DFT results

crystal; case; functional; remark; greatest recoil energy of any of the slab's Si atoms [eV]; greatest recoil energy of any of the slab's O atoms [eV]; greatest recoil energy of any of the slab's H atoms [eV]; greatest recoil energy of any of the slab's Cl atoms [eV]
α-cristobalite SiO2(101) with 4.9 single silanols per nm², after adding 4.9 HCl per nm²; one impact of a neutral 25 eV Ar atom, incident along the normal, aimed at a point 0.1 Å from the highest Si atom, on a line that passes 1.42 Å from Cl 2.3 Å above the top and 0.07 Å from H 0.8 Å above the top, slab at 0 K; r2SCAN molecular dynamics; "the total energy wasn't well conserved; one trajectory, not a mean"; 2.48; 1.22; 0.63; 7.83